LaZr2Sn (Cmcm) by hybrid DFT (HSE06) → energy of formation -0.5 eV/atom
Cd5S3Te2 (Imm2), +1.5% biaxial strain in the (010) plane, other dimensions held by Stillinger-Weber (force field) → energy relative to the unstrained cell 4.697 meV/atom, mean in-plane stress, positive in tension 1.738 GPa
CuV₂O₆ (P1̄, triclinic), -2% [001] uniaxial strain by MACE-MPA-0+D3(BJ) (machine-learned potential) → volume 11 Å³/atom
MnSiAl₂ (I4/mmm, tetragonal) by DFT (PBEsol) → density of states within about 0.2 eV of the Fermi level 0.524 states/eV per atom, mean Fermi velocity 4.604 10⁵ m/s, spin polarisation near the Fermi level -3.72 %, largest spin moment on one atom 2.182 μB, magnetocrystalline anisotropy (positive for an easy axis) -0.118 meV/atom, magnetocrystalline anisotropy per volume (positive for an easy axis) -1.424 MJ/m³
IrNi (Pm3̄m, cubic) by PET-OMat-S (machine-learned potential) (remark: without LO-TO splitting) → top optical phonon 226 cm-1
Pb5HgSe3Te3 (P3m1) by hybrid DFT (HSE06) → theoretical smallest direct gap 1.043 eV
CsK₂MnS₄ (I4̄2m, tetragonal) by LDA+U → net moment 0.2 μB/atom
LaZrN₂ (R3̄m, rhombohedral), (0001) biaxial strain, ε∥ = +2.25%, ε⊥ = 0 by SG4 → density of states within about 0.2 eV of the Fermi level 0.271 states/eV per atom, mean Fermi velocity 7.383 10⁵ m/s, energy relative to the unstrained cell 17.43 meV/atom, mean in-plane stress, positive in tension 8.590 GPa
MgScAl₆ (P4/mmm, tetragonal) by PET-OMat-S (machine-learned potential) → shear modulus (Hill average) 43.14 GPa, Young's modulus (Hill average) 110.7 GPa, elastic constant C11 138.1 GPa, elastic constant C12 58.83 GPa, elastic constant C13 59.52 GPa, elastic constant C33 135.7 GPa
HgMg₂S₃ (P3m1, trigonal) by RPA@r2SCAN → energy of formation -1.3 eV/atom
IrCoRhAl₄ (Amm2, orthorhombic) by r2SCAN+rVV10 → density of states within about 0.2 eV of the Fermi level 0.379 states/eV per atom
Nb2TaAl (P4/mmm) by DFT (PBEsol) → elastic Debye temperature 356.4 K
W3MoS8 (Imm2), -3% biaxial strain in the (010) plane, other dimensions held by SevenNet-0+D3(BJ) (machine-learned potential) → energy relative to the unstrained cell 31.32 meV/atom, mean in-plane stress, positive in tension -10.65 GPa
V6CuCo (Pm-3) by SevenNet-l3i5 (machine-learned potential) → bulk modulus 193 GPa
PbSi₂ (P3m1, trigonal) by DFT-LDA (remark: doubtful: it includes the strain energy of another functional's geometry) → energy of formation 0.3 eV/atom
Gd2Zn2In (P4/mbm) by DFT (PBEsol) → net moment 3.0 μB/atom
TiZn₂Al₅ (C2/m, monoclinic), -1% (010) biaxial strain by DFT (r2SCAN) → volume 16 Å³/atom
Cu2ZnSnO4 (P1) by SevenNet-0 (machine-learned potential) → energy of formation -1.1 eV/atom
SrLa₂Se₂F₄ (I4/mmm, tetragonal) by DFT (PBEsol) → hole mass (harmonic mean over directions) 0.523 m_e, shear modulus (Hill average) 43.83 GPa, Young's modulus (Hill average) 112.4 GPa, elastic constant C11 145.3 GPa, elastic constant C12 56.57 GPa
Pb₄SSeTe₂ (P4/mmm, tetragonal) by SevenNet-l3i5 (machine-learned potential) → shear modulus (Hill average) 19.75 GPa, Young's modulus (Hill average) 50.82 GPa, elastic constant C11 66.12 GPa, elastic constant C12 41.11 GPa, elastic constant C13 11.76 GPa, elastic constant C33 95.37 GPa
Pd₂AgSn (P4/mmm, tetragonal), cell parameters taken from Pd₂CuSn by DFT (PBEsol) → bulk modulus 233 GPa
L10 TiRh, +3% [001] uniaxial strain by TM (remark: doubtful: the average over energy may be far from the value at the Fermi level itself, and can even change the other way) → density of states within about 0.2 eV of the Fermi level 1.185 states/eV per atom
Zr₃Co₂Ga₃ (P6̄2m, hexagonal) by PET-OMat-S (machine-learned potential) → bulk modulus 121 GPa
HgInTeI (P3m1, trigonal), -1.6% (0001) biaxial strain by r2SCAN+D3(BJ) → volume 36 Å³/atom
C₁₄H₄Br₁₀ (P1̄, triclinic) by HSE06+D3 → theoretical smallest direct gap 3.869 eV
ludlockite PbFe₄As₁₀O₂₂ by DFT (r2SCAN) (remark: not the ground state) → largest spin moment on one atom 4.084 μB
NbCo₃ (I4/mmm, tetragonal), at 4.5 GPa by PBEsol+DMFT → largest lasting moment of a d shell in the paramagnet 0.414 μB, largest instantaneous moment of a d shell 1.724 μB, mass enhancement of the quasiparticles 1.621
YSc₂AlN₄ (C2/m, monoclinic) by DFT (PBEsol) (remark: doubtful: the gap is so narrow that the bands may be inverted) → mean electron mass 0.26 m_e
Cd2Zn3Se5 (I-4m2), +1.2% biaxial strain in the (001) plane by SevenNet-0 (machine-learned potential) → energy relative to the unstrained cell 1.141 meV/atom, mean in-plane stress, positive in tension 0.587 GPa
NiS2 (Pnnm) by DFT (PBEsol) → bulk modulus 125 GPa; vs experimental value: NiS2 (vaesite, Pa-3): bulk modulus 109 GPa (isothermal, linear P-V fit to 4 GPa, static compression)
HfZr₂PdNi₃Sb₄ (Pm, monoclinic), -0.8% (001) biaxial strain by DFT (PBEsol) → density of states within about 0.4 eV of the Fermi level 0.494 states/eV per atom, energy relative to the unstrained cell 1.323 meV/atom, mean in-plane stress, positive in tension -1.384 GPa
C7H10O5 (P21), at 1.5 GPa by MS-PBEl (remark: doubtful) → hole mass (harmonic mean over directions) 7.316 m_e